{"compound": "Rb₂CuPuBr₆", "space_group": "C2/m", "method": "r2SCAN+rVV10", "electron effective mass for density of states calculations [m_e]": 14, "effective density of states at the conduction band edge at 300 K [cm^-3]": 1.3e+21, "ΔE to next CB (same spin) [eV]": 0.00, "hole eff. mass [m_e]": 19, "mdh* [m_e]": 9.9, "effective valence band density of states (300 K) [cm^-3]": 7.8e+20}
{"compound": "NaBS4O14", "space_group": "P21/c", "method": "r2SCAN meta-GGA", "electron effective mass for density of states calculations [m_e]": 0.80, "effective density of states at the conduction band edge at 300 K [cm^-3]": 1.8e+19, "energy separation to the next conduction band [eV]": 0.47, "hole eff. mass [m_e]": 34, "mdh* [m_e]": 17, "effective valence band density of states (300 K) [cm^-3]": 1.8e+21}